B2GP-PLYP-D3(BJ)//ωB97X-D3(BJ) predicts that the GaH + Br⁺ + 2e⁻ channel in the electron ionization of gas-phase GaHBr (remark: not checked against measurements) has a minimum energy thermochemically required for the reaction at 0 K of 14.07 eV.

PBE0-D3(BJ)//ωB97X-D3(BJ) gives the gas-phase dissociative electron attachment e⁻ + SiCl(OMe)2 → SiCl(OMe)⁻ + OCH3 (remark: not checked against measurements) a minimum energy thermochemically required for the reaction at 0 K of 2.27 eV.

r²SCAN-D4//ωB97X-D3(BJ) gives the gas-phase dissociative ionization e⁻ + ZrCl(NH2)3 → ZrCl(NH2)2 + NH2⁺ + 2 e⁻ (remark: not checked against measurements) a minimum energy thermochemically required for the reaction at 0 K of 15.14 eV.

B2GP-PLYP-D3(BJ)//ωB97X-D3(BJ) gives the gas-phase dissociative electron attachment e⁻ + ReO2Cl2 → ReOCl2 + O⁻ (remark: not checked against measurements) a minimum energy thermochemically required for the reaction at 0 K of 4.48 eV.

PBE0-D3(BJ)//ωB97X-D3(BJ) gives the gas-phase ion-pair formation e⁻ + TaCl4(OSiH3) → TaCl4⁺ + SiH3O⁻ + e⁻ (remark: not checked against measurements) a minimum energy thermochemically required for the reaction at 0 K of 8.68 eV.

ωB97M-V//ωB97X-D3(BJ) predicts that the gas-phase dissociative ionization e⁻ + HfCl3(NSi2H6) → HfCl3 + NSi2H6⁺ (rearranged) + 2 e⁻ (remark: not checked against measurements) has a minimum energy thermochemically required for the reaction at 0 K of 10.75 eV.

PBE0-D3(BJ)//ωB97X-D3(BJ) gives the gas-phase dissociative electron attachment e⁻ + BFBr → BBr⁻ + F (remark: not checked against measurements) a minimum energy thermochemically required for the reaction at 0 K of 5.30 eV.

ωB97M-V//ωB97X-D3(BJ) gives the gas-phase ion-pair dissociation e⁻ + RhCl3 → RhCl2⁺ + Cl⁻ + e⁻ (remark: not checked against measurements; a ground state's spin is unsure) a minimum energy thermochemically required for the reaction at 0 K of 8.69 eV.

r²SCAN-D4//ωB97X-D3(BJ) gives dissociative electron attachment to gas-phase SiS yielding S⁻ and Si (remark: not checked against measurements) a minimum energy thermochemically required for the reaction at 0 K of 4.11 eV.

PBE0-D3(BJ)//ωB97X-D3(BJ) predicts that the gas-phase ion-pair formation e⁻ + MeCN → CH2CN⁺ + H⁻ + e⁻ (parent molecule: acetonitrile) (remark: not checked against measurements) has a minimum energy thermochemically required for the reaction at 0 K of 13.71 eV.

PBE0-D3(BJ)//ωB97X-D3(BJ) gives the gas-phase dissociative electron attachment e⁻ + GeH2(SMe2) → GeH(SMe2) + H⁻ (remark: not checked against measurements) a minimum energy thermochemically required for the reaction at 0 K of 2.27 eV.

ωB97M-V//ωB97X-D3(BJ) predicts that the gas-phase dissociative ionization e⁻ + n-C5H12 → CH3CHCH2CH2CH3⁺ + H + 2 e⁻ (parent molecule: pentane) has a minimum energy thermochemically required for the reaction at 0 K of 11.12 eV.

B2GP-PLYP-D3(BJ)//ωB97X-D3(BJ) predicts that the gas-phase dissociative electron attachment e⁻ + AlMe2(SiH3) → AlMe2⁻ + SiH3 (remark: not checked against measurements) has a minimum energy thermochemically required for the reaction at 0 K of 2.16 eV.

PBE0-D3(BJ)//ωB97X-D3(BJ) gives the NH2⁻ + TeCl fragmentation channel in DEA to gaseous TeCl(NH2) (remark: not checked against measurements) a minimum energy thermochemically required for the reaction at 0 K of 1.78 eV.

B2GP-PLYP-D3(BJ)//ωB97X-D3(BJ) predicts that the gas-phase ion-pair dissociation e⁻ + InF2I → InFI⁺ + F⁻ + e⁻ (remark: not checked against measurements) has a minimum energy thermochemically required for the reaction at 0 K of 9.01 eV.

PBE0-D3(BJ)//ωB97X-D3(BJ) predicts that the gas-phase dissociative electron attachment e⁻ + SiH2(SMe2) → SiH2⁻ + Me2S (remark: not checked against measurements) has a minimum energy thermochemically required for the reaction at 0 K of 0.07 eV.